First-principles data

Formula & System & Functional & Remark & Result \\
\hline
Si–H bond of the cluster SiH(NH2)2–H (hydrogen-rich nitride/polysilazane model) oxidized by aqueous H2O2 & multistep oxidation in 1 M etchant with 3 extra explicit solvent waters & DLPNO-CCSD(T)/CBS//B3LYP-D4 plus ωB97M-V/SMD solvation & this method missed its lab check & ΔG‡(25 °C, largest rise from reactants or any earlier minimum) 76.6 kJ mol⁻¹; decadic logarithm of the Eyring–Polanyi rate per bond in s⁻¹ at 25 °C with etchant at 1 mol dm⁻³ -0.6 \\
the aqueous cleavage of the Si-O bond of Si(OSiH3)(OH)2-OSiH3 (a cluster model of SiO2) by water & 2 further explicit waters, in pure water, associative path & ωB97M-V/SMD//B3LYP-D4 & this method missed its lab check & ΔG‡(25 °C, largest rise from reactants or any earlier minimum) 90.6 kJ mol⁻¹; log₁₀(k_TST/s⁻¹) per bond (pure H₂O, 25 °C) -3.1 \\
the aqueous cleavage of the Si-Cl bond of Si(SiH3)3-Cl (a cluster model of silicon after a halogen's etch) by OH⁻ & 2 further explicit waters, etchant at 1 mol/L, direct path with no adduct & r2SCAN-D4/SMD//B3LYP-D4 & this method missed its lab check; rough, as its top isn't a saddle & ΔG‡(25 °C, largest rise from reactants or any earlier minimum) 33.7 kJ mol⁻¹; decadic logarithm of the Eyring–Polanyi rate per bond in s⁻¹ at 25 °C with etchant at 1 mol dm⁻³ 6.9 \\
the aqueous cleavage of the Si-Si bond of Si(OH)3-Si(OH)3 (a cluster model of silicon) by water & 3 further explicit waters, in pure water, associative path & PBE0-D3(BJ)/SMD//B3LYP-D4 & this method missed its lab check & ΔG‡(25 °C, largest rise from reactants or any earlier minimum) 108.7 kJ mol⁻¹; log₁₀(k_TST/s⁻¹) per bond (pure H₂O, 25 °C) -6.2 \\